Simulation summary

DFT-r2SCAN gives Sc2TaRu3 intermetallic in Cmmm an ε′(633 nm) of 6.5 and an imaginary part of the dielectric constant at a wavelength of 633 nm of 24.

DFT-r2SCAN predicts that La2RhPd3Sn4 intermetallic in P-4m2 has an ε′(633 nm) of -4.9 and an imaginary part of the dielectric constant at a wavelength of 633 nm of 14.

DFT-r2SCAN gives Sc3Pd2Al3 intermetallic in P-62m an ε′(633 nm) of -5.3 and an imaginary part of the dielectric constant at a wavelength of 633 nm of 19.

r2SCAN+rVV10 predicts that Sr2N (strontium nitride) in R-3m has an ε′(633 nm) of 5.8 and an imaginary part of the dielectric constant at a wavelength of 633 nm of 3.7.

DFT-r2SCAN predicts that Pd5Zn2P (palladium zinc phosphide) in Pbam has an ε′(633 nm) of -5.3 and an imaginary part of the dielectric constant at a wavelength of 633 nm of 21.

DFT-r2SCAN predicts that CrFe2Ni intermetallic in I-4m2 has an ε′(633 nm) of 3.7 and an imaginary part of the dielectric constant at a wavelength of 633 nm of 34.

DFT-r2SCAN predicts that Pd4CuAl intermetallic in C2/m has an ε′(633 nm) of -9.0 and an imaginary part of the dielectric constant at a wavelength of 633 nm of 17.

r2SCAN+U gives K2FeIrO6 (potassium iron iridium oxide) in Fm-3m an ε′(633 nm) of 3.5 and an imaginary part of the dielectric constant at a wavelength of 633 nm of 6.8.